DFT results

Compound & Case & Theory & Remark & Transition level above valence band of Si (0/-1) [eV] \\
\hline
a Si dangling bond (backed by three O) near the interface of SiO2 on Si(001) (model 3) & 3.6 Å into the amorphous SiO2 from interface 2 & DFT (r2SCAN) & one site in one model; one charge is only metastable; a lower electronic state wasn't relaxed; the same calculation in HSE06 missed its lab check & 1.46 \\